* a-InGaZnO$_4$ (low density, 5.24 g/cc), Ga atom (bonded to 5 O; to 4 O without the defect; 3.01 Å from the defect) at interstitial H (charge -1; as a hydroxyl; nearest metals In at 2.6 Å, Zn at 2.6 Å, Ga at 3.0 Å, Ga at 3.0 Å and Ga at 3.1 Å): LAK on r2SCAN geometries (remark: such values missed their lab check; a learned potential made the glass; metals trap two of the electrons, and in HSE06 such forms are almost never as stable as charge +1) quadrupole interaction constant C_Q of the ⁷¹Ga nucleus -24.2 MHz